{"formula": "manganese tin sulfide (MnSnS2)", "sg": "P-3m1, no. 164", "xc": "r2SCAN+rVV10", "E_f [eV per atom]": -0.7}
{"formula": "magnesium indium zirconium nitride (MgInZrN3)", "sg": "P2/c, no. 13", "xc": "DFT (r2SCAN)", "mean atomic volume [Å³ per atom]": 12}